Computed values

compound	case	method	remark	distance from Si to its nearest bonded F neighbour [Å]	longest Si-F bond distance [Å]	r(Si_ads–O_surf) [Å]	Δz above the uppermost heavy atom of the adsorbate-free surface [Å]
pristine (-111) facet of m-HfO₂	Si atom (in F3Si; bonded to 3 F, and to O of the surface) of reacted SiF4 (split into F3Si (on Hf and O) and F (on Hf)), adsorbate coverage of 0.76 per nm²	r2SCAN+rVV10	other products may be lower	1.56	1.61	1.60	1.4